Simulation summary

1. NiGe/4H-SiC(000-1) stack: r2SCAN interface energy 1.72 J/m²
2. PdSn<sub>4</sub>/AlGaN<sub>2</sub>(0001) stack: r2SCAN interface energy 1.17 J/m²
3. AuCu<sub>3</sub>/ZnO(000-1) stack: r2SCAN interface energy 1.05 J/m²
4. Mo<sub>2</sub>N/β-Ga<sub>2</sub>O<sub>3</sub>(100) stack: r2SCAN interface energy 0.29 J/m²
5. Hf<sub>3</sub>Si<sub>2</sub>/Si(001) stack, with Zn segregated at the interface: r2SCAN interface energy 1.03 J/m²
6. Zr<sub>2</sub>Pd/GaP(110) stack: r2SCAN interface energy -1.18 J/m²
7. TaSi<sub>2</sub>/Si(001) stack, with La segregated at the interface: r2SCAN interface energy 1.29 J/m²
8. PtSn on Cd2SeTe(001): r2SCAN interface energy 0.94 J/m²
9. Zr<sub>2</sub>Si/c-BN(001) stack: r2SCAN interface energy 3.19 J/m²
10. VNi<sub>2</sub>Ga/Cd<sub>2</sub>SeTe(110) stack: r2SCAN interface energy 0.87 J/m²
11. Pt2Si on 4H-SiC(0001): r2SCAN interface energy 1.48 J/m²
12. ZrCu<sub>5</sub>/AlN(10-10) stack: r2SCAN interface energy 1.55 J/m²